DFT results

When AlGaS3 [R-3] is calculated with SevenNet-l3i5 (machine-learned potential), the VRH shear modulus G is 27.48 GPa, the aggregate Young's modulus Y (VRH) is 74.84 GPa, the elastic stiffness constant C11 is 152.7 GPa, the elastic stiffness constant C12 is 77.70 GPa, the elastic stiffness constant C13 is 50.01 GPa and the elastic stiffness constant C33 is 151.9 GPa.
When RbAu (rubidium auride) [Pm-3m] (on the lattice of CsAu) is calculated with PET-OMat-S (machine-learned potential), the VRH shear modulus G is 4.66 GPa, the aggregate Young's modulus Y (VRH) is 11.25 GPa, the elastic stiffness constant C11 is 16.35 GPa, the elastic stiffness constant C12 is 1.47 GPa, the elastic stiffness constant C44 is 3.37 GPa and the Poisson's ratio (Hill) is 0.208.